First-principles data

tetragonal CrZrCN (P4/mmm), same cell size and shape as VZrCN | PBEsol | ⟨d_NN⟩ 2.155 Å | mean distance between the chromium site and the 6 closest atoms 2.202 Å
monoclinic Ag5CuGe2 (Pm), same cell size and shape as Ag5CuSn2 | PBEsol | ⟨d_NN⟩ 2.827 Å | mean distance between the germanium site and the 12 closest atoms 2.913 Å
rock-salt lithium bromide (Fm-3m), [001], [110] shear strain component = +1.8% | PBE | ⟨d_NN⟩ 2.756 Å | shortest Br–neighbor distance in the first coordination shell 2.756 Å | first-shell Br bond distance (max.) 2.756 Å
orthorhombic ordered Ta0.5Nb0.5N (Imm2), +3% strain along [001], no Poisson relaxation | PBE | ⟨d_NN⟩ 2.244 Å | shortest Nb–neighbor distance in the first coordination shell 2.246 Å | first-shell Nb bond distance (max.) 2.272 Å